Calculated properties

Task: estimate the r2SCAN shifted to the HSE06 gap result for Ag2 Cr3 Nb1 S8 (No. 17).
Answer: theoretical onset above band gap 0.09 eV, onset of direct absorption at 10 per μm 1.29 eV, direct absorption at 589 nm 24 per μm and efficiency of an ideal solar cell 0.5 μm thick by direct absorption 21.5 %

Task: estimate the r2SCAN+U result for Na3Mn2O6 (C2).
Answer: nearest neighbours (Mn–O) 1.90 Å and nearest neighbours (Na–O) 2.19 Å

Q: What does HSE06 give for Fe1 K5 O4 (No. 61)?
A: The theoretical least direct gap is 3.37 eV.

Task: estimate the r2SCAN+U+rVV10 result for Ag2CoF5 (Pbam).
Answer: magnetisation 0.48 T and spin polarisation at Fermi level -100 %

Q: What does r2SCAN give for Ga2TiO5 (P21)?
A: The mean electron mass is 2.80 electron masses.

Task: estimate the r2SCAN result for Ac5 Am1 (No. 65).
Answer: plasma frequency 2.92 eV, rms Fermi velocity 3.53 ×10⁵ m/s, resistivity times mean free path 21.5 ×10⁻¹⁶ Ω m², lowest plasma frequency 2.40 eV, highest plasma frequency 3.16 eV and resistivity times mean free path along best axis 18.6 ×10⁻¹⁶ Ω m²

Q: What does r2SCAN give for LaAg8Ga4 (I4/mmm)?
A: The colour CIELAB (L*) is 86, the colour CIELAB (a*) is -1, the colour CIELAB (b*) is 4 and the colour CIELAB (C*) is 4.

Q: What does r2SCAN give for As4 Co6 Ni1 (No. 187)?
A: The mean Bader basin volume (Co) is 10.6 Å³, the mean Bader basin volume (Ni) is 12.0 Å³ and the mean Bader basin volume (As) is 14.9 Å³.

Q: What does HSE06 give for MnVO4 (Imma)?
A: The theoretical band gap is 2.82 eV.

Task: estimate the r2SCAN result for Y1 Zn6 Zr2 (No. 191).
Answer: states at the Fermi level per eV per atom of its element (Y 4d) 0.84, states at the Fermi level per eV per atom of its element (Zr 4d) 1.08 and states at the Fermi level per eV per atom of its element (Zn 3d) 0.014

Q: What does r2SCAN give for Ca5MgAg6 (Immm)?
A: The mean Bader basin volume (Ca) is 15.0 Å³, the mean Bader basin volume (Mg) is 7.7 Å³ and the mean Bader basin volume (Ag) is 34.0 Å³.

Q: What does r2SCAN+U give for La2 Mn1 O6 (No. 15)?
A: The electron density of states mass is 9.3 m_e, the effective density of conduction states at 300 K is 7.1e+20 per cm³, the distance to the next conduction band of its spin is 0.00 eV, the hole mass is 3.2 m_e, the hole density of states mass is 3.7 m_e and the effective density of valence states at 300 K is 1.8e+20 per cm³.